Simulation summary

Formula & Symmetry & System & Functional & Result \\
\hline
SrAgSeF & P4/nmm & at 300 K & r2SCAN & third-order force as a percentage of the second-order force for classical thermal displacements 24; 100 × τ_4ph⁻¹/τ_total⁻¹ for heat-carrying modes 22; percentage of lattice thermal conductivity from wave-like tunnelling 14 \\
51R-SiC & R3m & at 300 K & r2SCAN & third-order force as a percentage of the second-order force for classical thermal displacements 10; 100 × τ_4ph⁻¹/τ_total⁻¹ for heat-carrying modes 1; percentage of lattice thermal conductivity from wave-like tunnelling 1 \\
protoenstatite (magnesium metasilicate) & - & temperature: 300 K & r2SCAN & third-order force as a percentage of the second-order force for classical thermal displacements 13; 100 × τ_4ph⁻¹/τ_total⁻¹ for heat-carrying modes 9; percentage of lattice thermal conductivity from wave-like tunnelling 16 \\
ordered Ba0.5Sr0.5Fe2O4 & P-31m & temperature: 300 K & r²SCAN+U & third-order force as a percentage of the second-order force for classical thermal displacements 19; 100 × τ_4ph⁻¹/τ_total⁻¹ for heat-carrying modes 28; percentage of lattice thermal conductivity from wave-like tunnelling 28 \\
Cu3MnSe2S2 & Cmm2 & temperature: 300 K & r2SCAN & third-order force as a percentage of the second-order force for classical thermal displacements 24; 100 × τ_4ph⁻¹/τ_total⁻¹ for heat-carrying modes 16; percentage of lattice thermal conductivity from wave-like tunnelling 1 \\
Au2InGaO6 & C2/c & at 300 K & r2SCAN & third-order force as a percentage of the second-order force for classical thermal displacements 13; 100 × τ_4ph⁻¹/τ_total⁻¹ for heat-carrying modes 19; percentage of lattice thermal conductivity from wave-like tunnelling 14 \\
MgZnGeO4 & P4122 & temperature: 300 K & r2SCAN & third-order force as a percentage of the second-order force for classical thermal displacements 15; 100 × τ_4ph⁻¹/τ_total⁻¹ for heat-carrying modes 4; percentage of lattice thermal conductivity from wave-like tunnelling 5 \\
strontium tantalum oxynitride & Cc & temperature: 300 K & r2SCAN & third-order force as a percentage of the second-order force for classical thermal displacements 14; 100 × τ_4ph⁻¹/τ_total⁻¹ for heat-carrying modes 12; percentage of lattice thermal conductivity from wave-like tunnelling 11 \\
A15 Nb3Pt & Pm-3n & temperature: 600 K & r2SCAN & third-order force as a percentage of the second-order force for classical thermal displacements 17; 100 × τ_4ph⁻¹/τ_total⁻¹ for heat-carrying modes 9; percentage of lattice thermal conductivity from wave-like tunnelling 6 \\
LaV3O9 & P21/m & temperature: 300 K & r2SCAN & third-order force as a percentage of the second-order force for classical thermal displacements 14; 100 × τ_4ph⁻¹/τ_total⁻¹ for heat-carrying modes 14; percentage of lattice thermal conductivity from wave-like tunnelling 20 \\
NiP2O7 & P21 & temperature: 300 K & r²SCAN+U & third-order force as a percentage of the second-order force for classical thermal displacements 13; 100 × τ_4ph⁻¹/τ_total⁻¹ for heat-carrying modes 24; percentage of lattice thermal conductivity from wave-like tunnelling 8 \\
Sr3Gd4O9 & R3 & at 300 K & r2SCAN & third-order force as a percentage of the second-order force for classical thermal displacements 15; 100 × τ_4ph⁻¹/τ_total⁻¹ for heat-carrying modes 11; percentage of lattice thermal conductivity from wave-like tunnelling 25 \\
olivine-type magnesium thioaluminate & - & temperature: 300 K & r2SCAN & third-order force as a percentage of the second-order force for classical thermal displacements 16; 100 × τ_4ph⁻¹/τ_total⁻¹ for heat-carrying modes 5; percentage of lattice thermal conductivity from wave-like tunnelling 8 \\
gadolinium digermanate & P41212 & temperature: 300 K & r2SCAN & third-order force as a percentage of the second-order force for classical thermal displacements 15; 100 × τ_4ph⁻¹/τ_total⁻¹ for heat-carrying modes 9; percentage of lattice thermal conductivity from wave-like tunnelling 14 \\
Ba6Te5Se & C2/m & temperature: 600 K & r²SCAN+rVV10 & third-order force as a percentage of the second-order force for classical thermal displacements 28; 100 × τ_4ph⁻¹/τ_total⁻¹ for heat-carrying modes 21 \\
TlLuSe2 & R-3m & temperature: 600 K & r²SCAN+rVV10 & third-order force as a percentage of the second-order force for classical thermal displacements 29; 100 × τ_4ph⁻¹/τ_total⁻¹ for heat-carrying modes 32; percentage of lattice thermal conductivity from wave-like tunnelling 14 \\